Simulation summary

[r2SCAN+rVV10] BN(010) surface (space group Fmm2): ionization potential = 6.02 eV
[r2SCAN+rVV10] Cu2MgSiTe4 (space group Pmn21), (010) surface: ionization potential = 4.92 eV
[r2SCAN+rVV10] ZnCd₆Sb₂Te₄(106) surface (space group C2): ionization potential = 4.98 eV
[r2SCAN+U+rVV10] TlNi₂GeO₇As(0001) surface (space group R3̄): ionization potential = 5.84 eV
[r²SCAN] Al₂C₃N₆(011̄2) surface (space group R3̄c): ionization potential = 6.83 eV
[r2SCAN+U] monoclinic WO₂(100) surface: ionization potential = 4.68 eV
[r²SCAN] magnesium cadmium selenide MgCdSe₂ (space group P4̄m2), (112) surface plane: ionization potential = 6.28 eV
[r2SCAN+rVV10] MoNbTe₃I(010) surface (space group Pmmn): ionization potential = 4.74 eV